| formula | space group | system | theory | remark | result |
|---|---|---|---|---|---|
| gaseous Se(NH2)(NEtMe) | - | name: amido(ethylmethylamido)selenium | CCSD(T)//ωB97X-D3(BJ) | not checked against measurements; the ion is at best metastable | adiabatic ionization energy 7.38 eV; AEA to a weakly bound anionic complex of fragments -0.13 eV; vertical electron detachment energy of the weakly bound anionic fragment complex 2.12 eV |
| amorphous Si₃N₄ with surface densities of 4.3 NH₂ and 4.3 NH per nm² | - | (cyclopentadienyl)tris(dimethylamido)hafnium adsorbed on a full inhibitor layer of acetic acid (bound by AcOH + NH2* → C2H3O2* + NH3; 4.3 per nm²), 1.16 nm² surface unit cell, gas-phase pressure of 10 Pa | transition-state theory on r2SCAN+rVV10 | not checked against measurements; one patch of a glass that a learned potential made; the slab has a lower form; with estimated vibrations | log10 of the equilibrium fractional coverage by the intact molecule at 250 °C, ignoring reactions -7.7 |
| [Ru(H₂O)₆]³⁺(aq) + NO₂⁻(aq) ⇌ [Ru(NO₂)(H₂O)₅]²⁺(aq) + H₂O | - | ligand, in any protonation state: nitrite | PBE0-D3(BJ)/SMD//B3LYP-D4 with 12 explicit outer waters | the same calculation in ωB97M-V/SMD missed its lab check; the method's mean absolute error on like measurements is 2.2 log units | log10 of the stability constant at 25 °C 11.6 |
| a-SiBCN containing 8 at.% H (Si₂₈B₂₄N₅₄C₈H₁₀ cell) | - | reaction B-N + H2O → B-OH + H-N of one molecule with one B-N bond, at one 1.49 Å bond picked as typical, with the attacked B bonded to 2 N and 1 C, and the leaving N to 1 B and 2 Si at angles of 104° and 129° to the bond, before the molecule comes | r2SCAN+rVV10 | the glass is a bond-switching model | net Bader charge of the boron atom under attack 2.17 e; leaving N Bader charge -2.29 e |
| CH₃CCH adsorbed on the Mo (110) facet | - | - | rev-vdW-DF2 | this method missed its lab check on binding energies | harmonic Gibbs free energy of adsorption at 10 Pa and 200 °C -2.72 eV; harmonic Gibbs free energy of adsorption at 10 Pa and 300 °C -2.45 eV; harmonic Gibbs free energy of adsorption at 10 Pa and 400 °C -2.18 eV |
| gaseous bis(diethylamino)silane (SiH2(NEt2)2) | - | Si atom (bonded to 2 H and 2 N), isolated, in vacuum | HSE06 ΔSCF on r2SCAN+rVV10 geometries | - | EB(Si 2p3/2) (E_vac = 0, calibrated to one experimental line) 106.16 eV; ΔEB(Si 2p3/2) relative to Si bound to 4 H in SiH₄(g) -0.94 eV |
| amorphous mixed oxide of indium, gallium and zinc in the atomic proportions 2:1:1 | - | O atom (neighbours Ga at 1.86 Å (which has 5 O), Zn at 1.87 Å (4 O), In at 2.05 Å (5 O); 2.51 Å from the defect) at an O vacancy (charge +2; the missing O was bonded to 2 In and 2 Zn; nearest metals Zn at 2.2 Å, Zn at 2.4 Å, In at 2.5 Å, In at 2.7 Å and Ga at 2.9 Å) | r2SCAN | not checked against measurements; a learned potential made the glass; includes a lasting rearrangement of the glass; without the cell's charged background, about 0.2 eV higher per unit of positive charge; with the core hole its sign may differ | O 1s binding energy shift in the initial-state approximation, relative to the O mean in the pristine film 0.08 eV; O 1s binding energy shift without final-state effects, relative to the same atom in the absence of the defect 0.62 eV |
| amorphous Al2O3 with 7.2 OH per nm² | - | Mo(CO)6 adsorbed on a full inhibitor layer of benzotriazole (bound by benzotriazole + OH* → C6H4N3* + H2O; 3.6 per nm²), 1.11 nm² cell | transition-state theory on optB88-vdW//r2SCAN+rVV10 | not checked against measurements; one patch of a glass that a learned potential made; the slab has a lower form; with estimated vibrations | Arrhenius desorption activation energy of the intact molecule at 250 °C 0.64 eV; log10[k_des,mol (s⁻¹)] at 150 °C 8.7; log10[k_des,mol (s⁻¹)] at 250 °C 10.2; log10[k_des,mol (s⁻¹)] at 350 °C 11.2 |
| amorphous SiO2 with 1.4 free OH per nm² | - | etch step (*O)3Si(OH) + HF(g) + H2O(g) → (*O)2SiF(OH) + *OH + H2O(g) (HF breaking the Si-O back bond, with H2O as the proton's relay), at the Si that starts bonded to O at 1.62, O at 1.63, O at 1.65 and O at 1.66 Å, whose 1.66 Å bond breaks, 1.45 nm² cell | HSE06-D3(BJ)//r2SCAN+rVV10 | r2SCAN+rVV10 missed its lab check on barriers; a lower adsorbed state, with the proton already passed, may exist; one patch of a glass that a learned potential made; one site of one small amorphous model; the surface is metastable, as it has a lower form | Ea (from the adsorbed state) 0.64 eV |
| Au_5 on bare Si(100)-p(2×2) featuring buckled surface dimers, no passivation | - | lowest-energy structure found, unreacted with the surface | rev-vdW-DF2 | the same calculation in r2SCAN+rVV10 missed its lab check; may include a change of the surface itself; rests on an intact structure that is metastable against reacting with the surface | single-atom removal energy, referenced to an isolated adatom on the surface 0.49 eV |
| O-doped GaAs (F-43m, 3.4×10²⁰ cm⁻³, 1.56% of As sites substituted) | - | periodic dopants in charge state q = 0, undoped lattice parameters from r2SCAN, w/o SOC | r2SCAN | not checked against measurements | conduction electron group velocity as a fraction of the undoped band's at the filling level for one electron per dopant atom, corrected for folding by the dopant superlattice 0.85; Bloch spectral weight of the unfolded CB where EF would lie if each dopant donated one electron 88 %; O character of the CB (at EF for 1 e⁻ per dopant) 2.5 %; pre-doping CB weight on the replaced atom at EF for 1 e⁻ per dopant 0.6 % |
| 4H-silicon carbide | P6₃mc | (Hᵢ–Hᵢ) defect complex, overall spin moment 1 μB when the defect charge is -1, 0 μB when it is -2 | DD-r2SCAN | one charge is never the lowest (negative U); the pair isn't bound at some charges | total mass-weighted distortion ΔQ (-1/-2) 1.10 amu^½ Å; maximum atomic displacement between charge states -1 and -2 0.22 Å |
| a rearranged form of bare monoclinic HfO2(001), after adsorbing 5.7 HF per nm² | - | 1.05 nm² cell | r2SCAN+rVV10 | a rebuilt layer, which a real surface needn't reach; from a provisional projection | mean ICOHP of the intact Hf–O back bonds before modification, for surface Hf bonded to 1 F of the added atoms -5.22 eV; final-state average ICOHP of the unbroken back bonds to O of surface Hf atoms having 1 added F neighbours -4.74 eV |
| HfSiO4 | I41/amd | vacancy of Si, charge -1, spin 1/2, about C1 symmetry, nucleus: Hf with 8 O at 1.95 to 2.36 Å, 4.26 Å from the atom with the most spin | r2SCAN on HSE06 geometries | the isotropic part lacks core polarization | Hf-177 isotropic HFCC 8.12 MHz; dipolar ¹⁷⁷Hf hyperfine coupling constant T (A∥ = a_iso + 2T) 0.72 MHz |
| gas-phase ion-pair formation e⁻ + GaMe(OEt) → Ga(OEt)⁺ + CH3⁻ + e⁻ | - | - | r2SCAN-D4//ωB97X-D3(BJ) | not checked against measurements | minimum energy thermochemically required for the reaction at 0 K 9.83 eV |
| P21/c ZrO₂ with 6.25% of the cations replaced by C | - | stress-free, Zr₃₀C₂O₆₄ SQS supercell, one configuration | r2SCAN | not checked against measurements | average high-frequency dielectric constant ε∞ 4.68 |
| pristine Ru(0001) | - | reaction Ru(PhEt)(Et-chd) → Ru(PhEt)* + Et-chd* (Ru(PhEt)(Et-chd) = (1-ethyl-1,4-cyclohexadiene)(ethylbenzene)ruthenium) at a full inhibitor layer of butylphosphonic acid (bound by BuPO3H2 → PC4H10O3* + ½ H2; 5.7 per nm²), 1.57 nm² surface unit cell, gas-phase pressure of 10 Pa | transition-state theory on optB88-vdW//r2SCAN+rVV10 | not checked against measurements; a surface atom is drawn up, over an unknown barrier; crowded by its periodic images; from a constrained structure, not a true saddle; its electronic state is in doubt; the reference layer relaxed to a lower form; with estimated vibrations | log10[k(250 °C)/s⁻¹] for the adsorbed precursor state reacting -53.4 |
| titanium | P6₃/mmc | migration of the Ti vacancy, diffusion of a constituent element | RPBE on r2SCAN geometries | - | Q with thermal equilibrium vacancies 2.65 eV |
| substitutional F at the O site in low-density amorphous InGaZnO₄ (ρ = 5.53 g/cm³) | - | - | r2SCAN | a learned potential made the glass; not checked against measurements | O vacancy filling energy standard deviation across sites (½F₂ as the source, initial charge 0, final charge +1, Fermi energy at the CBM) 0.27 eV; O vacancy filling energy standard deviation across sites (½F₂ as the source, initial charge +2, final charge +1, Fermi energy at the CBM) 0.46 eV |
| otherwise clean GaAs(001)-β2(2×4) | - | reaction H2(g) + CH3* → H* + CH4(g) (exchange with a surface group; the molecule's H atom bonds to the surface group's C atom, and the rest of the molecule stays on the surface) at a surface Ga atom at the trench's edge, a neighbouring As bears H, 2.55 nm² cell | r2SCAN+rVV10 | not checked against measurements | Ea from the adsorbed state 2.24 eV; saddle-point energy relative to the separated reactants 2.15 eV; reverse barrier from the adsorbed products 2.64 eV; energetic span of the reaction path, desorption included (largest rise from any state to a later one) 2.24 eV |
| a free-standing (011) film of 8 cation layers cut from monoclinic (P21/c) Hf0.5Zr0.5O2 | - | Hf and Zr in alternate planes, in-plane lattice relaxed, with areas as cut, bare | r2SCAN+rVV10 | this method missed its lab check | Δd_1,2/d_bulk (cation layers counted from the surface, average of both surfaces) -17.3 %; Δd_2,3/d_bulk (cation layers counted from the surface, average of both surfaces) 6.0 %; Δd_3,4/d_bulk (cation layers counted from the surface, average of both surfaces) -3.0 %; Δd_4,5/d_bulk (cation layers counted from the surface, average of both surfaces) 1.6 % |
| ferroelectric o-phase (Pca21) Hf₀.₅Zr₀.₅O₂ (001) layer between two grounded W (110) contacts | - | 8 cation planes thick, ordered alloy, bcc W strained to fit the film, abrupt single-domain model, polarization counted from cubic fluorite, with Al in place of all the outermost cations and 1/2 O removed for each outermost cation at its top interface, polarized toward the top interface, planes counted from the interface that the polarization points away from | r2SCAN+rVV10 | not checked against measurements | out-of-plane polar cation–anion displacement in cation layer 2 0.28 Å; out-of-plane polar cation–anion displacement in cation layer 3 0.29 Å; out-of-plane polar cation–anion displacement in cation layer 4 0.29 Å; out-of-plane polar cation–anion displacement in cation layer 5 0.30 Å; out-of-plane polar cation–anion displacement in cation layer 6 0.30 Å; out-of-plane polar cation–anion displacement in cation layer 7 0.31 Å |
| amorphous In-Ga mixed oxide with a molar In-to-Ga ratio of 1:1 | - | O atom (neighbours Ga at 1.84 Å (which has 4 O), In at 2.16 Å (3 O), In at 2.17 Å (5 O); 3.11 Å from the defect) at interstitial H (charge 0; as a hydroxyl; nearest metals Ga at 2.4 Å, Ga at 2.6 Å, In at 2.7 Å, In at 2.8 Å and Ga at 2.8 Å) | LAK on r2SCAN geometries | a learned potential made the glass; this form is never the stable one in HSE06 | s-channel spin population in the atom's projector augmented-wave sphere 0.005 electrons; spin-up minus spin-down p occupancy of the atom's PAW sphere 0.063 electrons |
| allyl cation formation by electron impact in the gas phase (e + Mo(C3H5) → C3H5⁺ + Mo + 2e) | - | - | ωB97M-V//ωB97X-D3(BJ) | not checked against measurements | minimum energy thermochemically required for the reaction at 0 K 9.78 eV |
| iridium | Fm3̄m | suspended (110)-oriented film, 0.95 nm in thickness,, conduction along [11̄0] at 300 K, 7 atomic planes thick | RPBE on rescaled r2SCAN geometries | not checked against measurements | G_ball/W 20.4 G₀/nm; specific ballistic conductance Gb/A 1.64 ×10¹⁵ S/m²; (G_bal/A)/(G_bal/A)_bulk 0.823; (σ/τ)/(σ/τ)_bulk at equal constant τ 0.560 |
| tetragonal (P42/nmc) Hf0.5Zr0.5O2 with Sr on 6.25% of the cation sites and compensating vacancies on 3.12% of the O sites | - | clamped to the polar phase's (111) plane at -2% biaxial strain, in its own lowest orientation, one quasi-random Hf15Zr15Sr2O62 cell | r2SCAN | not checked against measurements; the tetragonal cell is distorted, and is tetragonal only on average | calculated electronic band gap (counting any defect levels) 4.3 eV |
| intermetallic LuNiGa₂ | Cmcm | r2SCAN-optimized geometry with lattice parameters a < c < b | PBEsol | - | average Fermi velocity 5.61 ×10⁵ m/s |
| a free-standing (0001) film of 6 cation layers cut from α (corundum, R-3c) Ga2O3 | - | indexed on a 5.0 × 5.0 × 13.4 Å cell, bare | r2SCAN+rVV10 | not checked against measurements | σ_surf along the 4.99 Å cell vector (tension-positive convention) -2.91 N/m; surface stress component perpendicular to the 4.99 Å axis (positive in tension) -2.91 N/m; absolute shear surface stress along the 4.99 Å lattice vector 0.01 N/m |
| the gas-phase reaction Si(CH3)3(NHSi(CH3)3) + SiF(OH)(OSiH3)2 → Si(CH3)3(OSiF(OSiH3)2) + Si(CH3)3(NH2) | - | second reactant: a molecular model of a silanol beside a fluoride; surface modeled: silica | ωB97X-D3(BJ) | - | d(Si–O) of the new bond in the first product 1.67 Å; Si–O Mayer bond order in the first product (new bond) 1.02; Hirshfeld charge q(Si) at the first product's reaction site 0.46 e; new H–N bond length in the second product 1.01 Å; MBO(H–N) for the new bond in the second product 0.95 |
| the gas-phase dissociative ionization e⁻ + MoCl6 → MoCl5⁺ + Cl + 2 e⁻ | - | - | r2SCAN-D4//ωB97X-D3(BJ) | not checked against measurements | minimum energy thermochemically required for the reaction at 0 K 10.59 eV |
| N(Si)2 dangling-bond defect near the Si(001)/Si₃N₄ interface | - | 4.1 Å into the amorphous Si3N4 from interface 2, total charge 0, reaction: N• + H2 → N-H + H | r2SCAN | one path at one site in one model; the H2 is bound to the site; the released atom ends up bonded, not free; a doubtful saddle; no saddle lies above both ends; a carrier stays in the bands, so the reacting atoms have another charge; not checked against measurements | reverse barrier 0.82 eV |
| bixbyite yttrium oxide | - | point defect N_O, charge +2, spin 1/2, about C1 symmetry, nucleus: O with 1 N at 1.38 Å and 3 Y at 2.27 to 2.57 Å, 1.38 Å from the atom with the most spin | HSE06 | - | isotropic part of the ¹⁷O hyperfine tensor -24.3 MHz; ¹⁷O dipolar hyperfine coupling T (A∥ = a_iso + 2T) -42.0 MHz; ¹⁷O CQ -10.9 MHz; EFG asymmetry (Vxx − Vyy)/Vzz 0.69; local spin population from Voronoi analysis 0.234 electrons; net s-electron spin within the atom's projector augmented-wave sphere 0.004 electrons |